Simulation summary

Calculations on the (100) facet of Zr-Nb-Ga compound ZrNbGa in P4/nmm (thickness t = 9.6 Å) with r2SCAN+D3(BJ)-ATM yield a work function of 3.7 eV.

With hybrid DFT (HSE06), we obtain for the (100) facet of Sc4Ge2O in I4/mmm (thickness t = 4.1 Å) a work function of 3.0 eV.

With DFT-PBEsol, we obtain for the (111) facet of selenium (Se) in Pm-3m (thickness t = 9.7 Å) a work function of 5.8 eV. As measured, Se (grey, P3121) has a work function of 5.9 eV.

Calculations on a nanosheet of TaWS3Se in Pm (thickness of 3 layers) with rVV10 (remark: doubtful) yield a work function of 5.7 eV.

Calculations on a nanosheet of zirconium vanadium selenide Zr2VSe6 with hybrid DFT (HSE06) (remark: doubtful: the run may have ended in a false, metastable or unconverged electronic or spin state) yield a work function of 5.5 eV.

With hybrid DFT (HSE06), we obtain for the (311) surface of W in Pm-3n (3.6 Å film) a work function of 4.7 eV. In experiments on W (Im-3m), the work function is 4.55 eV ((311) face, 300 K, thermionic electron beam method).

With DFT-PBEsol, we obtain for the (10-10) facet of Y-Ag-Sn compound YAgSn in P63mc (thickness t = 8.1 Å) a work function of 4.6 eV.

With hybrid DFT (HSE06), we obtain for the (0001) facet of Mg-Cu-Zn compound Mg4Cu2Zn in R-3m (thickness t = 7.0 Å) a work function of 3.4 eV.

Calculations on the (110) surface of ZrTiMoPd in F-43m (6.8 Å film) with r2SCAN+SOC yield a work function of 4.3 eV.

Calculations on the (010) surface of SrCaAuAl in Amm2 (4.4 Å film) with r2SCAN+SOC yield a work function of 2.3 eV.

Calculations on the (010) surface of BaPd2SnSb in P21/m (7.0 Å film) with HISS yield a work function of 3.6 eV.

With r2SCAN+SOC, we obtain for the (100) surface of YRh2As2 in P4/nmm (8.3 Å film) a work function of 4.2 eV.

With HSE12s, we obtain for the (10-10) surface of MgYAl in P-62m (6.3 Å film) a work function of 2.9 eV.

With hybrid DFT (HSE06), we obtain for the (010) facet of Hf3PTe3 in P21/m (thickness t = 9.6 Å) a work function of 4.1 eV.

Calculations on the (110) facet of Ge4C in C2/m (thickness t = 7.2 Å) with AM05 yield a work function of 4.2 eV.

With r2SCAN+D3(BJ)-ATM, we obtain for the (001) surface of Ta10W in C2/m (6.2 Å film) a work function of 3.8 eV.